BeHg3S4 in P-43m
functional: SOGGA
enthalpy of formation: -0.34 eV/atom

Al2Ga2N2AsSb in Pmm2
functional: DFT (r2SCAN)
enthalpy of formation: -0.35 eV/atom

Ge1 Sb2 Se1 Te3 in R3m, #160
functional: hybrid DFT (HSE06)
remark: doubtful: it includes the strain energy of another functional's geometry
enthalpy of formation: -0.11 eV/atom

Au1 Zr1 in P4/nmm, #129
functional: hybrid DFT (HSE06)
remark: doubtful: it includes the strain energy of another functional's geometry
enthalpy of formation: -0.58 eV/atom

Ga3AlP3Sb in R3m
functional: DFT (LDA)
enthalpy of formation: -0.31 eV/atom

Al1 Si1 Te1 in R-3m, #166
functional: optB88-vdW
enthalpy of formation: -0.30 eV/atom

In3 Sn1 in I4/mmm, #139
functional: BEEF-vdW
enthalpy of formation: 0.01 eV/atom

CuAuIn2S4 in I-4
functional: DFT (PBEsol)
enthalpy of formation: -0.40 eV/atom

C2 Cr1 Mo1 Ta1 V1 in P4mm, #99
functional: DFT (PBEsol)
enthalpy of formation: -0.32 eV/atom

Ru1 Ta5 in Cmmm, #65
functional: DFT (PBEsol)
enthalpy of formation: -0.17 eV/atom

La2 Mg1 N1 Pt1 in P4/mmm, #123
functional: DFT (PBEsol)
enthalpy of formation: -0.89 eV/atom

Cd3 S3 Te1 Zn1 in Pmm2, #25
functional: hybrid DFT (HSE06)
enthalpy of formation: -0.74 eV/atom

Co3 Pt1 Ru2 V2 in Fmmm, #69
functional: DFT (PBEsol)
enthalpy of formation: -0.22 eV/atom

Ga2 Sb1 Te4 in I4/m, #87
functional: DFT (PBEsol)
enthalpy of formation: -0.12 eV/atom

As1 Ca2 Cu2 N1 in P-6m2, #187
functional: PET-OMAD-S (machine-learned potential)
enthalpy of formation: -0.43 eV/atom

B1 Br1 Cd2 Cl1 Cs1 O3 in R3, #146
functional: DFT (r2SCAN)
enthalpy of formation: -1.85 eV/atom